DFT results

| formula | space group | method | result |
|---|---|---|---|
| NaRu(CO3)2 | R-3 | r2SCAN | volume per atom 10.4 Å3/atom |
| Mg8Ni2Ir | C2/m | r2SCAN | plasma frequency ωp 4.52 eV; rms Fermi velocity ⟨v_F²⟩^(1/2) 6.10 ×10⁵ m/s; ρ0 × λ 15.4 ×10⁻¹⁶ Ω m²; minimum plasma energy ħω_p 3.95 eV; largest intraband plasma frequency 4.79 eV; resistivity scaling figure of merit ρλ for the best axis 13.7 ×10⁻¹⁶ Ω m² |
| Ru2Ir | Cmcm | r2SCAN | average interband ε₂ between 800 and 2500 nm 45 |
| EuPt4Hg | F-43m | r2SCAN | calculated electronic band gap 0.00 eV |
| Cu2Fe3P6TeO24 | P1 | r²SCAN+U | formation energy per atom -1.98 eV per atom |
| Pr2(I2O6)(IO3)4 | P21/c | r2SCAN | Bader partial charge averaged over Pr sites 2.36 e; Bader partial charge averaged over I sites 2.72 e; Bader partial charge averaged over O sites -1.17 e |
| Ba2Pt4CuGe3 | P-4m2 | r2SCAN | real part of the dielectric function at 633 nm -2.6; imaginary part of the relative permittivity at 633 nm 12 |
| Ni5Cu6 | C2/m | r2SCAN | volume per atom 10.9 Å3/atom |
| VMnAlC | P-3m1 | r2SCAN | Vzz at the V nucleus 0.91 ×10²¹ V/m²; asymmetry parameter of the electric field gradient at V 0.00; absolute value of the nuclear quadrupole coupling constant of vanadium 1.14 MHz; highest nuclear quadrupole resonance frequency of vanadium 0.245 MHz; Vzz at the Mn nucleus 0.11 ×10²¹ V/m²; asymmetry parameter of the electric field gradient at Mn 0.00 |
| SrCa7Mn6Ti2O23 | P1 | r²SCAN+U | C44 91.9 GPa; C55 90.6 GPa; C66 96.3 GPa; C14 1.6 GPa; C15 -1.6 GPa; C16 3.8 GPa |
| K2Cu5Te5 | Cmcm | r²SCAN+rVV10 | modulus of rigidity 14.6 GPa; Young's modulus E 38.0 GPa; Poisson's ratio (μ) 0.30; density 5.70 g/cc; hydrostatic bulk modulus 30.8 GPa; universal anisotropy index A^U 0.82 |
| Ba2ZrVO6 | I4/mmm | r²SCAN+U | electron effective mass mn* (density of states) 2.1 m_e; CB effective density of states at room temperature 7.4e+19 cm⁻³; energy separation to the next conduction band of the same spin 0.12 eV; mh 5.3 m_e; density of states effective mass of holes 5.7 m_e; effective density of states for holes at room temperature 3.4e+20 cm⁻³ |
| TaAs2 | C2/m | r2SCAN | Bader partial charge averaged over Ta sites 1.40 e; Bader partial charge averaged over As sites -0.70 e |
| Sr3Ni7N4 | Immm | r2SCAN | minimum Ni–N interatomic distance 1.74 Å; minimum Sr–N interatomic distance 2.59 Å |
| AgSbSe2 | C2/c | r²SCAN+rVV10 | C11 46.0 GPa; C12 17.1 GPa; C13 33.1 GPa; C22 23.8 GPa; C23 19.7 GPa; C33 64.6 GPa |
| Ca6Pd2Au | Immm | r2SCAN | plasma frequency ωp 2.70 eV; rms Fermi velocity ⟨v_F²⟩^(1/2) 3.67 ×10⁵ m/s; ρ0 × λ 26.3 ×10⁻¹⁶ Ω m²; minimum plasma energy ħω_p 2.60 eV; largest intraband plasma frequency 2.80 eV; resistivity scaling figure of merit ρλ for the best axis 24.4 ×10⁻¹⁶ Ω m² |